* Fe2In3 (P-3m1, No. 164), -1% (0001) biaxial strain: AM05 magnetic moment per atom 0.83 Bohr magnetons per atom
* Hf5Mn4Cu (P4/mmm, No. 123): SOGGA magnetic moment per atom 0.34 Bohr magnetons per atom